Calculated properties

When a near-interface Ga vacancy, SiO2 on the polar faces of Al0.25Ga0.75N (5.8 Å into the Al0.25Ga0.75N from interface 1, the metal face, (0001), of Al0.25Ga0.75N against SiO2, at a site bonded to 4 N, Fermi level at the VBM of Al0.25Ga0.75N, against α-Ga) is calculated with r2SCAN (remark: one site in one model; the defect moves or rebonds away from this site; an unsure charge correction; not checked against measurements), the formation energy (charge +3) is 6.32 eV. We ran rev-vdW-DF2 on SiH3 adsorbed on the mixed nickel/silicon-terminated (111) face of NiSi already covered with 1.7 CH2CHCH2 species per square nanometer (slab cell with a surface area of 1.16 nm²) (remark: this method missed its lab check on clean surfaces) and found that its formation energy (against SiH4(g) and H2(g)) is -0.87 eV and its change in adsorption energy from the clean surface (positive if weaker) is 0.01 eV. When interstitial F near the interface of amorphous HfO2 on amorphous InGa3Zn2O8 (5.4 Å into the amorphous InGa3Zn2O8 from interface 1, bonded to 1 Ga at charge +1, bonded to 2 Zn at charge -1, Fermi level at the VBM of amorphous InGa3Zn2O8, against F2 molecules) is calculated with HSE06 (remark: one site in one model; includes a wider rearrangement of the stack; the defect moves or rebonds away from this site; not checked against measurements), the formation energy (charge +1) is -3.07 eV. We ran rev-vdW-DF2 on CH3O adsorbed on Mo(110) precovered with 8.0 O per nm² (1.12 nm² cell) (remark: this method missed its lab check on clean surfaces) and found that its formation energy (against CH4(g), H2O(g) and H2(g)) is -0.55 eV and its change in adsorption energy from the clean surface (positive if weaker) is -0.01 eV. When AlH3Br adsorbed on Al-terminated D023-ZrAl3(110) is calculated with optB88-vdW//rev-vdW-DF2 (remark: the same calculation in rev-vdW-DF2 missed its lab check; some starts fell apart, so it may be short-lived), the formation energy (against Al(s), HBr(g) and H2(g)) is -2.53 eV. When CCC on θ-CuAl2(101), Al/Cu termination is calculated with RPBE//rev-vdW-DF2 (remark: the same calculation in rev-vdW-DF2 missed its lab check; the surface itself rearranges), the formation energy (against CH4(g) and H2(g)) is 6.69 eV. When Al(dmap)I adsorbed on Al-terminated Ni2Al3(10-11) (dmap: 1-dimethylamino-2-propoxide) is calculated with RPBE//rev-vdW-DF2 (remark: the same calculation in rev-vdW-DF2 missed its lab check), the formation energy (against Al(s), CH4(g), H2O(g), NH3(g), HI(g) and H2(g)) is 2.69 eV. When the NH2 adsorbate on Rh(111) with an existing adlayer of 1.9 C5H4Me per nm² (slab cell with a surface area of 1.57 nm²) is calculated with RPBE//rev-vdW-DF2 (remark: the same calculation in rev-vdW-DF2 missed its lab check on clean surfaces), the formation energy (against NH3(g) and H2(g)) is 0.22 eV. When Al(EtCp)Cl adsorbed on Al/Ru-terminated RuAl(110) is calculated with RPBE//rev-vdW-DF2 (remark: the same calculation in rev-vdW-DF2 missed its lab check; an adsorbate's ring lies on the surface, and has nearly left its metal; some starts fell apart, so it may be short-lived), the formation energy (against Al(s), CH4(g), HCl(g) and H2(g)) is 5.82 eV. When substitutional Sb on the Si site near the Si(001) surface covered with Si4O5N2 (1.2 Å into the amorphous Si4O5N2 from interface 2, at a site bonded to 1 N + 3 O, Fermi level at the VBM of Si, against rhombohedral Sb and Si) is calculated with r2SCAN (remark: one site in one model; not converged with the cell's size; not checked against measurements), the formation energy (charge +1) is 4.41 eV and the formation energy (charge 0) is 4.93 eV. When SiClN(CH3)2 adsorbed on Co/Si-terminated CoSi2(110) is calculated with rev-vdW-DF2 (remark: this method missed its lab check), the formation energy (against CH4(g), NH3(g), SiH4(g), HCl(g) and H2(g)) is -0.45 eV. When SiH3SiHSiH3 adsorbed on Si-terminated tetragonal MoSi2(112) precovered with 14.5 F per nm² (1.24 nm² cell) is calculated with RPBE//rev-vdW-DF2 (remark: the same calculation in rev-vdW-DF2 missed its lab check on clean surfaces; the surface itself rearranges; the layer rearranges into a higher form than its reference, and a lower one may exist; the layer has a lower arrangement that the search missed; may include a further rebuilding of the surface), the formation energy (against SiH4(g) and H2(g)) is 1.93 eV and the change in adsorption energy from the clean surface (positive if weaker) is 2.20 eV. When RuO(chd) adsorbed on Ru(10-15) precovered with 11.8 O per nm² (1.35 nm² cell, chd: 1,3-cyclohexadiene) is calculated with RPBE//rev-vdW-DF2 (remark: the same calculation in rev-vdW-DF2 missed its lab check on clean surfaces; the layer rearranges into a higher form than its reference, and a lower one may exist; an adsorbed state may be short-lived; the search may have missed a lower arrangement of the layer), the formation energy (against Ru(s), CH4(g), H2O(g) and H2(g)) is 9.45 eV. We ran DD-PBE0 on a single F-for-O substitution in an amorphous oxide with cation composition In:Ga:Zn = 1:4:1 (mean over sites, EF = E_CBM, vs. ½F2 and ½O2) (remark: a learned potential made the glass; not checked against measurements; some of its traps are shallow in r2SCAN, and may ionise in a larger cell) and found that its formation energy (charge -1) is 0.05 eV. When Al(CH3) adsorbed on the Al/Ir-terminated (110) surface of IrAl precovered with Al at 9.8 nm⁻² (slab cell with a surface area of 1.02 nm²) is calculated with rev-vdW-DF2 (remark: this method missed its lab check on clean surfaces; an adsorbed state may be short-lived; the search may have missed a lower arrangement of the layer), the formation energy (against Al(s), CH4(g) and H2(g)) is -0.35 eV and the change in adsorption energy from the clean surface (positive if weaker) is 0.94 eV. We ran r2SCAN on an O vacancy near an interface of the Al2O3/SiO2/Si(001) stack (0.9 Å into the amorphous SiO2 from interface 4, the lower (001) face of Si against SiO2, at a site bonded to 2 Si, Fermi level at the VBM of Si, against O2 molecules) (remark: one site in one model; not checked against measurements) and found that its formation energy (charge 0) is 5.28 eV. When SiH3SiH2 adsorbate on RuSi(110) in the CsCl structure, terminated by both Ru and Si, carrying 7.2 preadsorbed Cl per nm² (slab cell with a surface area of 0.97 nm²) is calculated with rev-vdW-DF2 (remark: this method missed its lab check on clean surfaces; the surface itself rearranges; an adsorbate has partly split), the formation energy (against SiH4(g) and H2(g)) is -1.23 eV. When an O vacancy near the interface of Al2SiO5 on GaN(0001) (1.1 Å into the amorphous Al2SiO5 from interface 2, the N face, (000-1), of GaN against Al2SiO5, at a site bonded to 2 Al + 1 Si, Fermi level at the VBM of GaN, against O2 molecules) is calculated with HISS (remark: one site in one model; not checked against measurements), the formation energy (charge +1) is 3.78 eV and the formation energy (charge 0) is 5.97 eV. When SiH2CH3(ads) on Si-terminated t-WSi2(112) (O precoverage = 12.9 nm⁻²) (slab cell with a surface area of 1.24 nm²) is calculated with r²SCAN+rVV10//rev-vdW-DF2 (remark: the same calculation in rev-vdW-DF2 missed its lab check on clean surfaces; the surface itself rearranges; may include a further rebuilding of the surface), the formation energy (against CH4(g), SiH4(g) and H2(g)) is -0.02 eV. We ran r²SCAN+rVV10//rev-vdW-DF2 on adsorbed SiH2CH3 on Si-terminated NbSi2(10-12) carrying 16.3 pre-adsorbed F per nm² (slab cell with a surface area of 1.53 nm²) (remark: the same calculation in rev-vdW-DF2 missed its lab check on clean surfaces; the surface itself rearranges; the layer rearranges into a higher form than its reference, and a lower one may exist; the layer has a lower arrangement that the search missed; may include a further rebuilding of the surface) and found that its formation energy (against CH4(g), SiH4(g) and H2(g)) is 0.66 eV and its change in adsorption energy from the clean surface (positive if weaker) is 1.55 eV. When HfHCpN adsorbed on Hf/N-terminated HfN(100) is calculated with r²SCAN+rVV10//rev-vdW-DF2 (remark: the same calculation in rev-vdW-DF2 missed its lab check), the formation energy (against Hf(s), CH4(g), NH3(g) and H2(g)) is 2.86 eV. We ran r2SCAN on H interstitial near the interface between Al2O3 and As-terminated GaAs(001) (4.4 Å into the amorphous Al2O3 from interface 1, the upper As-terminated (001) face of GaAs against Al2O3, bonded to 1 O at charge +1, bonded to 1 Al at charge -1, Fermi level at the VBM of GaAs, against H2 molecules) (remark: one site in one model; not checked against measurements) and found that its formation energy (charge +1) is 0.56 eV. When interstitial oxygen near the interface between Si2N2O and Si(001) (8.2 Å into the Si from interface 1, bonded to 2 Si at charge 0, Fermi level at the VBM of Si, against O2 molecules) is calculated with r2SCAN (remark: one site in one model; not checked against measurements), the formation energy (charge 0) is -2.84 eV. When Al(N(CH3)2)(iPr-amd) adsorbed on Al-terminated NiAl(100) (iPr-amd: N,N'-diisopropylacetamidinate) is calculated with RPBE//rev-vdW-DF2 (remark: the same calculation in rev-vdW-DF2 missed its lab check), the formation energy (against Al(s), CH4(g), NH3(g) and H2(g)) is 9.40 eV.